Calculated properties

non-crystalline InGaZnO4, In atom (neighbours O at 2.01, 2.13, 2.25, 2.49 and 2.58 Å; nearest metal Ga at 3.13 Å; 2.06 Å from the defect) with the most spin in its sphere at an O vacancy (charge +1; the missing O was bonded to 3 In and 1 Zn; nearest metals In at 2.1 Å, In at 2.3 Å, In at 2.4 Å, Zn at 2.4 Å and Zn at 3.0 Å) / DFT (r2SCAN) (remark: a learned potential made the glass; it may ionize in a larger cell; this form is never the stable one in HSE06) / site-projected s spin magnetisation (PAW sphere) 0.102 electrons / p contribution to the atom's net spin in its projector augmented-wave (PAW) sphere 0.056 electrons / on-site d spin population (PAW sphere) 0.000 electrons